Q: What does DFT (r2SCAN) give for monoclinic Hf7 Mo6 Ti1 (space group Pm)?
A: The density of electronic states g(E) within roughly 0.4 eV on either side of the Fermi level is 1.111 states/eV per atom and the excess enthalpy over a mechanical mixture of R-3m Ti4Mo3 and R-3m Hf4Mo3 is 6.188 meV atom⁻¹.